First-principles data

Within HSE06 + SOC, holes in CsK$_2$Sb (cesium potassium antimonide) (No. 225) is found to have a Seebeck coefficient at 600 K (doping 1e+18 per cm³) of 719 μV/K, a Seebeck coefficient at 600 K (doping 1e+19 per cm³) of 521 μV/K, a Seebeck coefficient at 600 K (doping 1e+20 per cm³) of 324 μV/K and a Seebeck coefficient at 600 K (doping 1e+21 per cm³) of 137 μV/K. Holes in MgZnTe2 (P3m1) was studied in r2SCAN + SOC, where its Seebeck coefficient at 300 K (doping 1e+18 per cm³) equals 439 μV/K, its Seebeck coefficient at 300 K (doping 1e+19 per cm³) equals 254 μV/K, its Seebeck coefficient at 300 K (doping 1e+20 per cm³) equals 126 μV/K and its Seebeck coefficient at 300 K (doping 1e+21 per cm³) equals 34 μV/K. Within r2SCAN, Ru$_3$Ta (No. 139) is found to have a resistivity rise at 300 K of 0.36 % per K, a resistivity at 77 K of 3.4 μΩ cm, a resistivity of 8nm wire along best of three axes at 300 K of 28 μΩ cm, a current weighted mean free path at 300 K of 4.1 nm, a Drude lifetime at 300 K of 6.2 fs and an electronic thermal conductivity by Wiedemann Franz at 300 K of 34 W/(m K). Conduction electrons in Sn$_2$Ti$_3$O$_{10}$ (No. 35) was studied in r2SCAN + SOC, where its highest power factor over relaxation time (300 K) equals 4.6 ×10¹⁰ W/(m K² s), its highest power factor over relaxation time (600 K) equals 11 ×10¹⁰ W/(m K² s) and its highest power factor over relaxation time (900 K) equals 17 ×10¹⁰ W/(m K² s). Within HSE06 + SOC, conduction electrons in Au$_2$CaF$_8$ (No. 97) is found to have a Seebeck coefficient at 900 K (doping 1e+18 per cm³) of -814 μV/K, a Seebeck coefficient at 900 K (doping 1e+19 per cm³) of -616 μV/K, a Seebeck coefficient at 900 K (doping 1e+20 per cm³) of -417 μV/K and a Seebeck coefficient at 900 K (doping 1e+21 per cm³) of -221 μV/K. Within r2SCAN, ordered Cd$_{0.5}$Zn$_{0.5}$O (No. 33) is found to have a mean electronic permittivity of 5.83. Zn$_2$CdSe$_3$ (No. 9) was studied in r2SCAN+rVV10, where its formation energy equals -0.79 eV per atom. monoclinic wolframite-type CuWO4 (P2/c) (at 600 K) was studied in r2SCAN, where its lattice thermal conductivity equals 3.5 W/(m K), its isotopically pure lattice thermal conductivity equals 3.5 W/(m K), its lattice thermal conductivity in 100 nm grains equals 3.0 W/(m K), its lattice thermal diffusivity equals 1.0 mm²/s, its isochoric heat capacity equals 3.49 MJ/(m³ K) and its heat capacity weighted anharmonic linewidth percent of frequency equals 4.0. Conduction electrons in LuNbO$_4$ (lutetium niobate) (No. 13) was studied in HSE06 + SOC, where its highest power factor over relaxation time (300 K) equals 12 ×10¹⁰ W/(m K² s), its highest power factor over relaxation time (600 K) equals 21 ×10¹⁰ W/(m K² s) and its highest power factor over relaxation time (900 K) equals 25 ×10¹⁰ W/(m K² s). Holes in ZrTeO$_5$ (No. 15) was studied in HSE06 + SOC, where its highest power factor over relaxation time (300 K) equals 6.4 ×10¹⁰ W/(m K² s), its highest power factor over relaxation time (600 K) equals 17 ×10¹⁰ W/(m K² s) and its highest power factor over relaxation time (900 K) equals 27 ×10¹⁰ W/(m K² s). AlScSr$_2$O$_5$ (No. 46) was studied in r2SCAN, where its electronic permittivity equals 3.50, its ionic permittivity equals 12.9, its refractive index equals 1.87, its birefringence equals 0.082, its reflectance below the gap equals 0.092 and its electronic polarisability equals 13.4 Å³ per formula unit. AlLi$_3$SiO$_5$ (No. 33) (temperature: 300 K) was studied in r2SCAN, where its cubic forces at classical thermal displacements percent of harmonic equals 16, its four phonon percent of heat carrying phonons scattering equals 4 and its tunnelling percent of conductivity equals 5. Ba2LaBiO6 (I4/m) was studied in r2SCAN (remark: has imaginary modes), where its most imaginary phonon frequency equals -62 cm-1 and its highest phonon frequency equals 659 cm-1. Within r2SCAN, ScTe (scandium monotelluride) (No. 194) (temperature: 300 K) is found to have a frequency below which heat is carried in 100 nm grains (50%) of 67 cm-1 and a frequency below which heat is carried in 100 nm grains (90%) of 110 cm-1. Holes in K$_2$Pt(CN)$_6$ (potassium hexacyanoplatinate(IV)) (No. 162) was studied in r2SCAN + SOC (remark: The holes are so heavy that they may hop rather than move in bands, which the calculation assumes), where its Seebeck coefficient at 900 K (doping 1e+18 per cm³) equals 782 μV/K, its Seebeck coefficient at 900 K (doping 1e+19 per cm³) equals 584 μV/K, its Seebeck coefficient at 900 K (doping 1e+20 per cm³) equals 385 μV/K and its Seebeck coefficient at 900 K (doping 1e+21 per cm³) equals 182 μV/K. Sr4Cu3Mn2O4S4 (Ibam) was studied in r2SCAN, where its volume equals 16.1 Å³ per atom.